DFT results

In3Ga3PAs5 (Cm), Zn substituting for Ga (site 2 of 3), 1 in 9 by DFT-r2SCAN -> lattice parameter a 15.36 angstrom, unit cell dimension b 4.098 angstrom, cell parameter along the c axis 9.898 angstrom, average distance from the impurity site to the 4 nearest atoms 2.455 angstrom, ΔV_atom/V_atom -0.322 %
F3Y (P-3c1, no. 165), (0001)-oriented surface, 10.4-Å-thick slab by DFT-HSE06 -> calculated smallest direct gap 9.281 eV